Computed values

Formula	Symmetry	Method	B0 [GPa]
Ba4Au3 intermetallic	R-3m, No. 166	PBEsol	29
Hf8C2N3	C2/m, No. 12	PET-OMat-S (machine-learned potential)	177
InGa4P3NSb	Cm	PET-OMat-S (machine-learned potential)	72
AgCu2Zn3	P4/mmm	PBEsol	128
Ta4NbTe4	I4/m	PBEsol	101
TiV2	P63/mmc	MEAM (force field)	155
Ru3Co2Ni2	R-3m	PBEsol	264
barium phosphide (Ba2P)	Fd-3m, No. 227	PET-OMAD-S (machine-learned potential)	29
zirconium titanium platinum silicide (ZrTiPt2Si2)	Pmc2_1, No. 26	MACE-MPA-0 (machine-learned potential)	192
barium gold germanide (Ba2Au3Ge)	Pmm2, No. 25	PET-OMAD-S (machine-learned potential)	50
ScMo2Al3In intermetallic	Fmm2, No. 42	r²SCAN	139
Ti2WCr3 intermetallic	P4/mmm, No. 123	MACE-MPA-0 (machine-learned potential)	193
LaNi2PN	Cmcm, No. 63	MACE-MPA-0 (machine-learned potential)	129
W2Mo2Ru10AgIr	Imm2, No. 44	PBEsol	320
Li4Tl2ICl5	I-42m, No. 121	PBEsol	23
Ba2Pb2TaNb3O12	I4mm, No. 107	MACE-MPA-0 (machine-learned potential)	167
Al2Se5	C2/m	PET-OMAD-S+D3(BJ) (machine-learned potential)	31
ScNiSn intermetallic	F-43m, No. 216	PBEsol	105
barium calcium tantalum oxide (Ba2CaTaO6)	C2/m, No. 12	PBEsol	112
scandium sulfide (Sc4S)	R-3m, No. 166	PBEsol	65
Ru12AlGa2 intermetallic	I4/m, No. 87	PET-OMat-S (machine-learned potential)	246
Cu2B2S2TeSe	C2, No. 5	PET-OMat-S (machine-learned potential)	90
FeNi5 intermetallic	Pmmm, No. 47	PBEsol	223
BaAgCuSb2	P4/nmm	PBEsol	66